{"formula": "Sc-Rh-Sn compound Sc₃Rh₂Sn", "sg": "P4/mmm, #123", "xc": "DFT-r2SCAN", "cell volume per atom [A^3/atom]": 18.7}
{"formula": "KMnInF6", "sg": "P-31c", "xc": "r2SCAN+U", "cell volume per atom [A^3/atom]": 17.0}
{"formula": "CrTeI", "sg": "Pmmn, #59", "xc": "r2SCAN+rVV10", "average Bader volume per Cr atom [Å^3]": 12.1, "average Bader volume per Te atom [Å^3]": 34.6, "average Bader volume per I atom [Å^3]": 43.6}
{"formula": "Ba2LaCr2TaO8", "sg": "P4/mmm", "xc": "r2SCAN+U", "Ba 5p orbital occupancy per atom": 5.9, "occupied Ba 5p band centre relative to the VBM [eV]": -12.52, "La 5d orbital occupancy per atom": 1.3, "occupied La 5d band centre relative to the VBM [eV]": -3.64, "La 4f orbital occupancy per atom": 0.2, "occupied La 4f band centre relative to the VBM [eV]": -2.65}
{"formula": "Ca-Au-In compound CaAu₈In₃", "sg": "R3m, #160", "xc": "DFT-r2SCAN", "volume-normalized absorption cross section of a small nanosphere in water (400–700 nm) [μm²/μm³]": 19, "volume-normalized absorption cross section of a small nanosphere in water (700–1350 nm) [μm²/μm³]": 4.2}
{"formula": "AgPSe3F6", "sg": "C2/m", "xc": "r2SCAN+rVV10", "C44 [GPa]": 16.6, "C55 [GPa]": 11.5, "C66 [GPa]": 0.7, "C15 [GPa]": -0.6, "C25 [GPa]": 3.1, "C35 [GPa]": -2.1}
{"formula": "Sc-Rh-Ag compound Sc₆RhAg", "sg": "I4/mmm, #139", "xc": "DFT-r2SCAN", "principal EFG component Vzz at the Rh site [×10²¹ V/m²]": -2.48, "asymmetry parameter η of the Rh EFG tensor": 0.00, "principal EFG component Vzz at the Ag site [×10²¹ V/m²]": -2.89, "asymmetry parameter η of the Ag EFG tensor": 0.00}
{"formula": "neodymium magnesium carbide Nd₆Mg₂₃C", "sg": "Fm-3m, #225", "xc": "DFT-r2SCAN", "L*": 84, "color coordinate a*": 4, "CIELAB b* (+ yellow, − blue)": -5, "C* value in CIELAB color space": 6}
{"formula": "zinc tin antimonide Zn₂SnSb₂", "sg": "I4cm, #108", "xc": "r2SCAN+rVV10", "principal EFG component Vzz at the Zn site [×10²¹ V/m²]": -2.13, "asymmetry parameter η of the Zn EFG tensor": 0.22, "absolute value of eQV_zz/h at the zinc nucleus [MHz]": 6.29, "highest NQR transition frequency for Zn [MHz]": 1.87, "principal EFG component Vzz at the Sn site [×10²¹ V/m²]": -5.98, "asymmetry parameter η of the Sn EFG tensor": 0.00}
{"formula": "mercury aluminum bromide HgAl₂Br₈", "sg": "C2/m, #12", "xc": "r2SCAN+rVV10", "calculated bandgap [eV]": 2.43}
{"formula": "Dy-Tl compound DyTl", "sg": "Pm-3m, #221", "xc": "DFT-r2SCAN", "Dy 5d partial density of states at the Fermi level per eV per Dy atom": 1.00, "Tl 6s partial density of states at the Fermi level per eV per Tl atom": 0.057, "Tl 6p partial density of states at the Fermi level per eV per Tl atom": 0.26}
{"formula": "Rb-K-Ag-Bi compound RbKAgBi", "sg": "Amm2, #38", "xc": "r2SCAN shifted to the HSE06 gap with spin–orbit coupling", "refractive index n along [100] at λ = 589 nm": 3.73, "refractive index at 589 nm for light polarized along b": 2.90, "refractive index along the c axis at 589 nm": 4.46}
{"formula": "Ag-In-Sn compound Ag₆In₂Sn", "sg": "P-1, #2", "xc": "DFT-r2SCAN", "average QTAIM charge of Ag [e]": -0.14, "average QTAIM charge of In [e]": 0.34, "average QTAIM charge of Sn [e]": 0.18}
{"formula": "Sc-Mg-Hf compound Sc₄Mg₃Hf", "sg": "P4/mmm, #123", "xc": "DFT-r2SCAN", "average Bader volume per Sc atom [Å^3]": 17.8, "average Bader volume per Mg atom [Å^3]": 26.9, "average Bader volume per Hf atom [Å^3]": 35.4}
{"formula": "BaSrGa2Si2", "sg": "P63/mmc", "xc": "DFT-r2SCAN", "remark": "metallic, and in good metals electrons carry most of the heat", "B/G": 1.26, "P-wave velocity VP [km/s]": 5.02, "S-wave velocity VS [km/s]": 3.12, "Debye sound velocity vD [km/s]": 3.44, "TD [K]": 349, "minimum lattice thermal conductivity [W/m-K]": 0.73}
{"formula": "K(F₂)₂(HF₂)", "sg": "C2/m, #12", "xc": "DFT-r2SCAN", "electron effective mass mn* (density of states) [mₑ]": 6.1, "effective density of states in the conduction band at room temperature [per cm³]": 3.7e+20, "ΔE to next CB [eV]": 0.06, "mh [mₑ]": 11, "hole DOS mass mdh [mₑ]": 15, "effective density of states for holes at room temperature [per cm³]": 1.5e+21}